First-principles data

(02-21) Al3NiZr2 surface [R-3m] | DFT-r2SCAN | work function 3.9 eV
In2Ba4Te2Se5 [P4/mbm], substitutional K impurity at the Ba site (K_Ba) | the study of a defect (r2SCAN+rVV10, against HSE06's band edges, with one trapped carrier's self-interaction removed) | defect's formation energy in mid-gap, under the growth that favours it -0.05 eV
Al3Cu4 [Pm] | RPBE | adsorption energy of N by RPBE -0.63 eV
CoTeO4 [P2_1/c] | r2SCAN+U | shear modulus 89 GPa | Young's modulus 226 GPa
LiAcN [P4/nmm] | DFT-r2SCAN | formation energy -0.6 eV/atom
ZnTe [P6_422], H interstitial (H_i) | r2SCAN+rVV10, against HSE06's band edges | defect's deepest level, from the nearer band edge 0.58 eV | defect's donor level, below the conduction-band bottom 0.58 eV | defect's acceptor level, above the valence-band top 0.85 eV | formation energy of interstitial H⁺ at the valence-band top 1.27 eV
(101) In2Au4La surface [I4/mmm] | DFT-r2SCAN | work function 4.4 eV
Zr2ON2 [Ibca] | DFT-r2SCAN | volume 13 Å³/atom